DFT results

Formula; Space group; Theory; Density of states within about 0.4 eV of the Fermi level [states/eV per atom]; Shear modulus (Hill average) [GPa]; Young's modulus (Hill average) [GPa]; Poisson's ratio (Hill average); Longitudinal speed of sound in a polycrystal [km/s]; Transverse speed of sound in a polycrystal [km/s]
Ta2NbCN2; Ama2; DFT-PBEsol; 0.246; 172.3; 434.6; 0.262; 6.686; 3.799